DFT results

1. amorphous InGaO_x (In/Ga = 1/5), O atom (neighbours Ga at 1.96 Å (which has 4 O), Ga at 1.97 Å (4 O), In at 2.18 Å (5 O), In at 2.38 Å (6 O); 2.25 Å from the defect) at an O vacancy (charge +2; the missing O was bonded to 1 In and 2 Ga; nearest metals Ga at 2.1 Å, In at 2.3 Å, Ga at 3.1 Å, Ga at 3.5 Å and In at 3.6 Å), 1 eV broadening applied, energy calibrant: measured ZnO peak: r²SCAN with half a core hole (remark: not checked against measurements; a learned potential made the glass) peak cross-section of the O K-edge absorption (1st of 3 peaks) 1.88 Mb, peak cross-section of the O K-edge absorption (2nd of 3 peaks) 0.84 Mb, peak cross-section of the O K-edge absorption (3rd of 3 peaks) 0.69 Mb
2. reaction RhCl(CO)<sub>2</sub>* → Rh(CO)<sub>2</sub>* + Cl* on Si-terminated MnP-type RhSi(011) (axes b < a < c) precovered with 20.2 Rh per nm², surface cell area 1.58 nm²: rev-vdW-DF2 (remark: the surface itself rearranges) Rh-Cl distance in the transition state (breaking bond) 3.19 Å, magnitude of the transition state's imaginary frequency (rigid slab) 9 cm-1, net Bader charge on the adsorbate in the transition state -1.00 e, zero-point correction to the forward barrier -0.01 eV
3. chlorinated monoclinic HfO<sub>2</sub>(-111) with 2.3 terminal and 6.9 bridging Cl per nm², one impact of a neutral 15 eV Ar atom, normal incidence, aimed at a point 0.1 Å from the middle of the widest gap between the top atoms, trajectory passing 0.14 Å from O 0.6 Å below the top and 1.89 Å from Hf 0.1 Å below the top, slab at 0 K, depth measured down from the host's highest atom, negative above it: r²SCAN molecular dynamics (remark: one trajectory, not a mean) distance from the projectile to its nearest atom (at 1.3 fs) 3.71 Å, distance from the projectile to its nearest atom (at 8.9 fs) 3.27 Å, distance from the projectile to its nearest atom (at 16.6 fs) 2.91 Å, distance from the projectile to its nearest atom (at 24.3 fs) 2.62 Å, distance from the projectile to its nearest atom (at 32.3 fs) 2.41 Å, distance from the projectile to its nearest atom (at 43.1 fs) 2.25 Å
4. amorphous InGaO_x (In/Ga = 2/1), In atom (bonded to 5 O and 1 H; to 6 O without the defect; 2.30 Å from the defect) at an O vacancy holding one H (charge +1; as H on metal; the missing O was bonded to 4 In; nearest metals In at 2.0 Å, In at 2.2 Å, In at 2.3 Å, In at 2.6 Å and In at 3.6 Å): r2SCAN meta-GGA (remark: not checked against measurements; a learned potential made the glass; without the cell's charged background, about 0.2 eV higher per unit of positive charge; with the core hole its sign may differ) initial-state In 1s binding-energy shift (relative to its element's mean in the defect-free film) 0.20 eV, initial-state In 1s binding-energy shift (relative to the same atom without the defect) 0.42 eV
5. adsorbed Bi monomer on graphene: rev-vdW-DF2 (remark: the same calculation in r2SCAN+rVV10 missed its lab check on metal adatoms) adsorption energy from the free atom (negative if bound) -0.186 eV
6. (101)-oriented alpha-cristobalite SiO<sub>2</sub> with 4.9 Q3 Si-OH surface sites per nm², band of the Si-O stretch of OH bonded to Ga and Si (mixed with the Si-O stretch of OH bonded to Hf and Si; one mode per cell) at the reacting site after the step Ga-O-H* + HfCl4 → Ga-O-HfCl3* + HCl (earlier: GaMe3 binds at O-H and loses Me as CH4, then H2O replaces the grafted group's Me with OH, releasing CH4 (twice)), cell area 1.6 nm²: r²SCAN+rVV10 (remark: not checked against measurements; the product may have lower forms) infrared intensity (per cell, field normal to the surface) 9.0 km/mol
7. IrO<sub>2</sub>* dissociation to IrO* + O* at the (100) surface of iridium: rev-vdW-DF2 Ir-O distance in the transition state (breaking bond) 2.30 Å, magnitude of the transition state's imaginary frequency (rigid slab) 218 cm-1, net Bader charge on the adsorbate in the transition state -0.66 e, zero-point correction to the forward barrier -0.02 eV
8. pre-reactive complex of the abstraction RhH(PF<sub>3</sub>)<sub>4</sub> + OH → Rh(PF<sub>3</sub>)<sub>4</sub> + H<sub>2</sub>O in the gas phase, in the doublet electronic state: ωB97X-D3(BJ) Rh-H distance (bond that the reaction breaks) 1.59 Å, Rh-H Mayer bond order (bond that the reaction breaks) 0.76, O-H distance (bond that the reaction forms) 2.88 Å, O-H Mayer bond order (bond that the reaction forms) 0.00
9. AlN(10-10) surface with every topmost Al capped by one NH<sub>2</sub> and every topmost N by one H, C atom (in C2H8AlN2; bonded to 2 H, C and Al) of the adsorbed product of the step N-AlEt2* + N2H4 → N-AlEt(NHNH2)* + C2H6 (earlier: AlEt3 monomer binds at N-H and loses Et as C2H6), θ = 1.08 nm⁻²: HSE06 ΔSCF on r²SCAN+rVV10 geometries (remark: not checked against measurements; the product may have lower forms) core-level C 1s binding-energy shift (relative to C bonded to 2 H, C and Al in gaseous AlEt3) -1.52 eV
10. PtAl2 (Fm-3m), Cd on Al's site, rich limits set by the pure elements or spontaneous vacancies, ignoring other compounds: optB86b-vdW on r²SCAN geometries (remark: not checked against measurements) solution energy (Pt-rich, Cd from bulk Cd) -0.05 eV, solution energy (Al-rich, Cd from bulk Cd) 1.28 eV
11. Ta(110) surface, no adsorbates or surface termination groups, reaction Et* → CH2=CH2* + H* (ligand's decomposition on a metal; following C2H6 → Et* + H), 1.23 nm² surface cell: rev-vdW-DF2//r²SCAN+rVV10 activation barrier 0.30 eV, reverse barrier 0.77 eV
12. the reaction Si3H8* → SiH3SiH2* + SiH3* on Si-terminated NiSi2(111) precovered with 1.7 PF3 per nm², 1.15 nm² cell: rev-vdW-DF2 (remark: this method missed its lab check on clean surfaces' barriers; any barrier to entering the layer is left out; only an estimate, as no saddle converged) energy of the transition state relative to the gas-phase reactant 0.20 eV
13. amorphous As2Se3, one N2 molecule: r²SCAN+rVV10 (remark: not checked against measurements; a learned potential made the glass) solution energy at the lowest site (from the free gas, negative if bound, median over 5 cells) -0.10 eV, solution energy at the lowest site with zero-point energy (from the free gas, negative if bound, median over 5 cells) -0.07 eV
14. gallium nitride, Pd on the Ga site (PdGa), charge -1, spin 1, about Cs symmetry, nucleus: N with 3 Ga at 1.90 to 1.91 Å and 1 Pd at 2.14 Å, 2.14 Å from the atom with the most spin: HSE06 hybrid DFT net p spin on the atom (in its PAW sphere) 0.145 electrons
15. reaction CoCp(CO)2* → Co(cyclo[CCHCHCHCH])(CO)2* + H* on Co/Si-terminated CoSi(100) precovered with 1.9 (Cp) per nm², surface cell area 1.56 nm²: harmonic transition-state theory on rev-vdW-DF2 (remark: this method missed its lab check on clean surfaces' barriers; may be too fast, as any rise to the separated fragments isn't counted) log10 of the reaction probability per collision from the gas (300 °C, if the layer doesn't block it) 0.0
16. pristine β-Si<sub>3</sub>N<sub>4</sub>(10-10), intact adsorbed ZnEt2, θ = 0.76 nm⁻²: r²SCAN on r²SCAN+rVV10 geometries (remark: at best metastable, as a reacted form is lower) shift of the vacuum level by the adsorbate (relative to the adsorbate-free surface) -0.05 eV
17. [B(H<sub>2</sub>PO<sub>4</sub>)<sub>2</sub>(OH)(H<sub>2</sub>O)] species in an aqueous medium, tetrahedral, singlet, ligand bound by 2 phosphoryl O, protonated at phosphoryl O ×4; ligand, in any protonation state: phosphate: B3LYP-D4/C-PCM with no outer waters highest harmonic wavenumber 3811 cm-1
18. an O vacancy with added 2 H near the interface of amorphous Al2O3 on β-Ga2O3(-201), 3.3 Å into the β-Ga2O3 from interface 1: TASK (remark: one site in one model; shallow levels aren't counted; the passivant doesn't stay bonded at the defect; includes a wider rearrangement of the stack; its depth differs with its charge) stable charge with the Fermi level at the VBM of β-Ga2O3 4 e, stable charge with the Fermi level at the CBM of β-Ga2O3 0.00 e
19. monoclinic zirconia, Cl-C pair (ClO–CO), charge -2, spin 1/2, on the O site with 4 Zr at a mean 2.21 Å and the O site with 3 Zr at a mean 2.09 Å, about C1 symmetry, nucleus: Zr with 7 O at 2.02 to 2.31 Å, 3.27 Å from the atom with the most spin: r²SCAN on HSE06 geometries (remark: hardly checked against measurements for such a metal; much of the isotropic part may be the PAW potential's error; the isotropic part is numerically unsure by about 3 MHz; the orbital term is left out, and may be large; the isotropic part lacks core polarization; in a test radical the isotropic part was over 25% off the all-electron value) isotropic ⁹¹Zr hyperfine coupling a 4.96 MHz
20. the reaction SiBrCl3* → SiBrCl2* + Cl* on Si-terminated HfSi(210) (axes b < c < a): optB88-vdW//rev-vdW-DF2 (remark: the same calculation in rev-vdW-DF2 missed its lab check) activation barrier from the adsorbed reactant 0.36 eV, energy of the transition state relative to the gas-phase reactant -0.48 eV
21. Si<sub>0.5</sub>Ge<sub>0.5</sub>(100)-p(2×2) buckled dimers + 9.8 O/nm² (adsorbed on the bare surface), 1.23 nm² surface cell: r²SCAN+rVV10 (remark: a rebuilt layer, which a real surface needn't reach; one random arrangement of the alloy; this method missed its lab check on level shifts) shift of the vacuum level from the unmodified surface (against the potential deep in the slab) -0.61 eV
22. Al<sub>2</sub>O<sub>3</sub> on the cation-terminated In<sub>0.5</sub>Ga<sub>0.5</sub>As(001) surface, O atom (bonded to 2 Al at 1.71 to 2.11 Å and 1 Ga at 1.88 Å; 1.4 Å from the defect's centre; 0.8 Å into the amorphous Al2O3 from the interface) at an O vacancy (charge 0; at the interface) in a stack: r²SCAN ΔSCF on HSE06 geometries (remark: atoms' shifts narrowly missed their lab check; one small model of the interface; the alloy is an ordered stand-in; includes a wider rearrangement of the stack; its carriers may lie in a trap of the stack's own; atoms move off their sites) core-level O 1s binding-energy shift (relative to the mean line inside the amorphous Al2O3 without the defect) -1.04 eV
23. Cs adatom on a free-standing 1H-MoTe<sub>2</sub> monolayer containing a single top-layer Te vacancy: RPBE on r²SCAN+rVV10 geometries (remark: the same calculation in r2SCAN+rVV10 missed its lab check) binding energy (at its deepest site, against the free atom, positive if bound) 1.90 eV, energy relative to the free atom (at the transition state for passing through) 2.40 eV, energy relative to an adatom on the pristine sheet (at its deepest site) -0.94 eV, energy relative to an adatom on the pristine sheet (at the transition state for passing through) 3.36 eV
24. intermediate in the aqueous cleavage of the Si-Br bond of Si(SiH3)3-Br (a cluster model of silicon after a halogen's etch) by water, 4 further explicit waters, in pure water, associative path; at this point: adduct: ωB97M-V/SMD//B3LYP-D4 Si-Br Wiberg bond order (bond to the leaving group) 0.25, intrinsic atomic orbital charge on the central Si 0.34 e, intrinsic atomic orbital charge on the leaving Br -0.69 e, Si-O Wiberg bond order (new bond) 0.48
25. polar orthorhombic (Pca21) ZrO2 with uncompensated vacancies on 3.12% of the O sites, (111) film at +2% biaxial strain, Zr32O62 cell, uniform polarization reversal through the tetragonal structure: r²SCAN+rVV10 mean travel of the anions relative to the cations 0.563 Å, effective charge of an anion over its travel -1.96 e
26. P substituting for Si at the coincidence interface of B20 CoSi(001) with N-terminated TiN(111), one solute atom per 1.15 nm², matched at 6:15 surface cells, rotated by 0°, TiN strained by 1.5% and -2.4%: RPBE (remark: not checked against measurements; an idealized interface, with no sites tried inside the TiN; the host has moments that may be an artifact; the interface was relaxed in a higher electronic state) segregation energy from a substitutional site in bulk CoSi (negative if bound) (most stable site) -0.47 eV
27. rutile GeO2 (P42/mnm), Ru on Ge's site, charge +1, spin 3/2, about D2h symmetry: HSE06 hybrid DFT net spin on all the Ge atoms 0.04 electrons, net spin on all the O atoms 0.86 electrons, net spin on all the Ru atoms 2.10 electrons
28. shorted metal-ferroelectric-metal structure of Pca2_1 Hf<sub>0.5</sub>Zr<sub>0.5</sub>O<sub>2</sub>(001) with Mo(110) as top and bottom electrodes, 8 cation planes thick, ordered alloy, bcc Mo strained to fit the film, abrupt single-domain model, polarization counted from cubic fluorite, with 1 O added for each outermost cation at its top interface, at the top electrode: PBEsol on r²SCAN+rVV10 geometries (remark: the same calculation in r2SCAN+rVV10 missed its lab check; includes any change in the interface's bonding) change in the electron barrier on polarization switching (pointing away from the electrode minus toward it) 0.24 eV
29. bare anatase TiO2(101), N atom (bonded to H and 2 C; donating an H bond to O) of intact adsorbed pyrrole, coverage 0.86 per nm²: r²SCAN ΔSCF on r²SCAN+rVV10 geometries core-level N 1s binding energy (from the vacuum level of the adsorbate-free surface, calibrated to one measured line) 405.43 eV
30. freestanding Hf<sub>0.5</sub>Zr<sub>0.5</sub>O<sub>2</sub> membrane with (001) faces and 6 cation layers, derived from the monoclinic P21/c polymorph, Hf and Zr on alternating planes, 2×1 lateral cell, bare faces, 2 In_Hf + 1 V_O in each 53 Å² cell, dopants at the film centre: r²SCAN+rVV10 (remark: not checked against measurements) mean effective coordination number of In 5.35, mean bond length of In 2.137 Å, mean Bader charge of In 1.96 e, shortest distance from In to In 3.49 Å, shortest distance from In to O vacancy 2.04 Å, mean change in the bond vectors far from the dopants 0.15 Å
31. polar orthorhombic (Pca21) Hf0.5Zr0.5O2 with N on 3.12% of the anion sites and compensating vacancies on 1.56% of the O sites, (111) film at -2% biaxial strain, one quasi-random Hf16Zr16O61N2 cell, uniform polarization reversal through the tetragonal structure: HSE06 on r²SCAN+rVV10 geometries (remark: the tetragonal structure is distorted) calculated band gap (at the transition state) 4.8 eV
32. amorphous In-Ga-Zn-O (In:Ga:Zn = 2:3:1), Ga atom (bonded to 4 O at 1.84 to 1.92 Å) (the higher in coupling of 2 such), melt-quench model no. 6, without defects: HSE06 on r²SCAN geometries (remark: such values missed their lab check; a learned potential made the glass) quadrupole coupling C_Q of ⁷¹Ga 22.8 MHz